DFT-r2SCAN run on ZnO (space group Cmmm), (041) surface finished: surface energy = 0.78 J/m^2
r2SCAN+rVV10 run on (001) CsGa₃Zr₃Te₃ surface (space group No. 71), alternative termination finished: surface energy = 0.54 J/m^2
DFT-r2SCAN run on (011) La₅BiTi₆Sb₆O₃₆ surface (space group No. 5) finished: surface energy = 0.95 J/m^2
DFT-r2SCAN run on AgAu3Sc4O8 (space group R-3m), (10-14) surface finished: surface energy = 1.70 J/m^2
DFT-r2SCAN run on NaHfPd6 (space group P4/mmm), (101) surface finished: surface energy = 1.55 J/m^2
DFT-r2SCAN run on (311) ZnGa₂O₄ spinel surface (remark: may be polar) finished: surface energy = 1.56 J/m^2
DFT-r2SCAN run on (211) ZrMnNi₄ surface (space group No. 216) finished: surface energy = 2.33 J/m^2
DFT-r2SCAN run on (001) BaSr₂BiI₂Br surface (space group No. 123) finished: surface energy = 0.22 J/m^2
r2SCAN+rVV10 run on (0001) Ti₁₃Se₁₂S₁₄ surface (space group No. 164) finished: surface energy = 0.18 J/m^2
DFT-r2SCAN run on (101̄1) Ho₈Ga₁₅Sb surface (space group No. 187) finished: surface energy = 1.01 J/m^2
r2SCAN+rVV10 run on KSc2AsS2 (space group P63/mmc), (10-10) surface finished: surface energy = 0.82 J/m^2
DFT-r2SCAN run on AlRhO3 (space group R-3), (01-12) surface finished: surface energy = 1.67 J/m^2